Formula	Space group	Case	Method	Result
Si2P2S	Imm2	-	r²SCAN	bulk modulus 49 GPa
Y2MnTe7	Cmcm	-	r2SCAN+rVV10, from the optical spectrum	plasma energy of the free electrons 5.34 eV
AlNbO3	P-1	(22-1) slab	r²SCAN	surface energy 1.20 J/m2
Pb2Se7O16	P1	-	GGA-PBEsol	energy of formation -0.86 eV/atom